Computed values

[r2SCAN+rVV10] C8H20Cu3N2O14P4 (P-1): me* along b = 3.9 m_e, electron effective mass in a direction tilted 3 degrees from the perpendicular to the ab plane = 46 m_e
[r2SCAN+rVV10] Ba2LaTe3 (P-3m1): formation energy per atom = -2.0 eV/atom
[r2SCAN] SrLaON (Pbcm): energy separation between the two highest valence bands = 0.14 eV
[r2SCAN] Y6Fe2Bi (Immm): mean Bader atomic volume of yttrium = 22.7 Å^3, mean Bader atomic volume of iron = 29.8 Å^3, mean Bader atomic volume of bismuth = 47.6 Å^3
[r2SCAN+U] Ca8Mn6Ti2O23 (Pmm2): mean Bader charge on calcium atoms = 1.63 e, mean Bader charge on manganese atoms = 1.96 e, mean Bader charge on titanium atoms = 2.33 e, mean Bader charge on oxygen atoms = -1.28 e
[r2SCAN+rVV10] Hf2NbTe2 (I4/mmm): electron occupation of the 5p subshell per tellurium atom = 4.3, centre of gravity of the occupied Te 5p states with respect to the Fermi energy = -3.81 eV
[r2SCAN] Na4Np3PuS8 (R-3m): electron occupation of the 6d subshell per neptunium atom = 1.9, electron occupation of the 5f subshell per neptunium atom = 4.2, occupied Np 5f band center relative to the valence band maximum = -0.83 eV, electron occupation of the 6d subshell per plutonium atom = 2.0, electron occupation of the 5f subshell per plutonium atom = 5.3, occupied Pu 5f band center relative to the valence band maximum = -1.04 eV
[r2SCAN] Hf4C3P (R-3m): electric field gradient Vzz at P = -0.75 ×10²¹ V/m², phosphorus electric field gradient (EFG) asymmetry parameter = 0.00
[r2SCAN] La5Au2Si2 (Cmce): calculated bandgap = 0.0 eV
[r2SCAN+U] Na2Cr(CO3)(PO4) (P21/m): mean atomic volume = 12 Å^3/atom
[HSE06] C22H20Br2N4O6S2 (P-1): calculated bandgap = 3.3 eV
[r2SCAN] Zr3Co2Pd (P4/mmm): zirconium 4d density of states at the Fermi energy per eV per zirconium atom = 0.86, cobalt 3d density of states at the Fermi energy per eV per cobalt atom = 0.27, palladium 4d density of states at the Fermi energy per eV per palladium atom = 0.28